elementary step CH2C* + * → CH2* + C* on Ir(211) / rev-vdW-DF2 / length of the breaking C-C bond at the TS 2.39 Å / ν_imag of the transition state (magnitude, slab frozen) 210 cm^-1 / Bader charge on the adsorbate in the transition state (net) -0.51 e / ZPVE correction to the forward barrier height -0.10 eV
InAs:Ge (F-43m, N_Ge = 6.6×10²⁰ cm⁻³, 3.7% of As sites), neutral dopants in a periodic supercell, lattice constants fixed at the undoped r2SCAN+rVV10 values, without SOC / TASK on r2SCAN geometries (remark: not checked against measurements) / free holes per dopant 1
outward diffusion of Cl at the Al-terminated RuAl(100) surface, 1.4 Cl atoms/nm², from its most stable site up to 2.15 Å deep to that on the surface / rev-vdW-DF2 + harmonic transition-state theory (remark: not checked against measurements; a host atom moved far off its site; a lower route may have been missed; the saddle leads to a state with a displaced host atom) / log₁₀(k/s⁻¹) at 200 °C 3.6 / log₁₀(k/s⁻¹) at 300 °C 5.2 / log₁₀(k/s⁻¹) at 400 °C 6.3
InGaZnO4 in P2/m, no. 10, vacancy-hydrogen pair (V(Zn)–H(i)), Ga and Zn ordered in rows, charge 0, spin 1/2, about C1 symmetry, nucleus: Ga with 5 O at 1.87 to 2.11 Å, 1.89 Å from the atom with the most spin / PBEsol on HSE06 geometries (remark: this charge is never the stable one) / e²qQ/h for ⁶⁹Ga -9.27 MHz / Voronoi atomic spin population ρ -0.007 electrons
bilayer of H-MoSTe (S-Mo-Te from the bottom) on MoSe2 in AbA BcB stacking, stacking notation starts at the bottom, capitals mark anions, common in-plane lattice imposed on the layers / rev-vdW-DF2 (remark: not checked against measurements) / valence-band maximum (VBM) vs. vacuum above the slab -3.922 eV / conduction band edge with respect to the vacuum level above the slab -3.532 eV
a-SiO2 surface at a coverage of 4.1 F nm⁻², etch step (*O)SiF3 + COF2(g) → *OCOF + SiF4(g) (COF2 breaking the last Si-O back bond; once the site has reacted with 1 HF), initial d(Si-F) = 1.56, 1.57, 1.57 Å and d(Si-O) = 1.61 Å at the reacting Si, 1.61 Å bond broken, cell area 1.45 nm² / r2SCAN+rVV10 (remark: one edge is a state of the slab's back; one patch of a glass that a learned potential made; one site of one small amorphous model; the surface is metastable, as it has a lower form) / highest occupied level of the slab relative to the vacuum level before reaction -8.87 eV / E_LUMO (slab, before reaction, vs. vacuum) -2.41 eV / vacuum-referenced energy of the slab's highest occupied state after reaction and desorption of any volatile product -8.62 eV / E_LUMO of the reacted slab (E_vac = 0, any gas product removed) -2.18 eV
clean α-Al2O3(0001) slab, C atom (bonded to 3 H and C; 2.7 Å above the adsorbate-free surface's top heavy atom) of intact adsorbed Ru(EtCp)2, surface coverage 0.73 nm⁻² / r2SCAN on r2SCAN+rVV10 geometries / Bader effective charge of carbon in the ground state -0.05 e / final-state Bader charge of C, including the core-hole charge -1.16 e / screening electrons gained by the adsorbate with the core hole (Bader count, which overstates charge transfer) 0.11
gas-phase dissociative ionization e⁻ + Ir(acac)(CO)2 → Ir(acac)(CO) + CO⁺ + 2 e⁻, acac: acetylacetonato / B2GP-PLYP-D3(BJ)//ωB97X-D3(BJ) (remark: not checked against measurements) / 0 K thermochemical threshold energy 17.20 eV
MgO in Fm-3m, Li on Mg's site, charge -1 / HSE06 / Li-O bond length (6 nearest O atoms) 2.15 Å / Li–O bond-stretching stiffness for each of the 6 O atoms closest to Li -0.7 eV/Å²
one Ga atom on a free-standing 1H-WSe2 sheet with an isolated W vacancy / r2SCAN+rVV10 (remark: this method missed its lab check) / binding strength at the deepest site, measured from the isolated atom (positive if bound) 4.96 eV / energy at the most stable site relative to bulk Ga -1.93 eV / energy at the global minimum site vs. adatom on the pristine sheet -4.11 eV
an isolated pair of neutral Si and P atoms, lowest electronic state found, relative to the separate atoms / scalar-relativistic ωB97M-V (remark: not checked against measurements) / E_int at R = 0.9 Å 83.36 eV / E_int at R = 1 Å 56.37 eV / E_int at R = 1.1 Å 37.71 eV / E_int at R = 1.2 Å 24.14 eV / E_int at R = 1.3 Å 14.27 eV / E_int at R = 1.4 Å 7.342 eV
vitreous Si4O5N2, reaction Si-N + H2O → Si-OH + H-N of one molecule with one Si-N bond, one typical 1.73 Å Si–N bond, bonded neighbours: 2 O and 2 N for the target Si, 3 Si for the outgoing N, whose back-bonds lie at 107° and 129° to the bond / PBE0-D3(BJ) on r2SCAN+rVV10 geometries (remark: the same calculation in r2SCAN+rVV10 missed its lab check on reaction energies; a learned potential made the glass; the attacked bond doesn't fully break) / ΔE_rxn (vs. free molecule + empty glass, negative = favourable) 0.83 eV